amorphous InGaZnO4 (cooled at 3 K/ps), In atom (with a share of the trapped electrons; neighbours O at 2.18, 2.24, 2.40, 2.44 and 2.44 Å; nearest metal Ga at 2.64 Å; 4.46 Å from the defect) at interstitial H (charge -1; as a hydroxyl; nearest metals Ga at 2.4 Å, Zn at 2.6 Å, Ga at 2.6 Å, In at 2.7 Å and In at 2.9 Å) by r2SCAN (remark: not checked against measurements; a learned potential made the glass; metals trap two of the electrons, and in HSE06 such forms are almost never as stable as charge +1; includes a lasting rearrangement of the glass; without the cell's charged background, about 0.2 eV higher per unit of positive charge; with the core hole its sign may differ) -> initial-state In 1s binding-energy shift (relative to its element's mean in the defect-free film) 0.45 eV, initial-state In 1s binding-energy shift (relative to the same atom without the defect) 0.31 eV